When intermetallic Ni3ZnAl2 [P4/mmm, no. 123] is calculated with LAK, the density of states within about 0.2 eV of the Fermi level is 0.470 states/eV per atom.
When the yttrium iridium boride Y2Ir6B [Fm-3m, no. 225] ((001) biaxial strain, ε = +1%) is calculated with HSE06 hybrid DFT, the density of states within about 0.2 eV of the Fermi level is 0.341 states/eV per atom, the energy relative to the unstrained cell is 4.003 meV/atom and the mean in-plane stress, positive in tension is 4.133 GPa.
We ran v2-sregTM on intermetallic Ir5Ni [Amm2, no. 38] (8 GPa) and found that its density of states within about 0.2 eV of the Fermi level is 1.316 states/eV per atom.
We ran vdW-DF on intermetallic TiW2Mn [P4/nmm, no. 129] ((001) biaxial strain, ε = +1.2%) and found that its density of states within about 0.2 eV of the Fermi level is 0.602 states/eV per atom.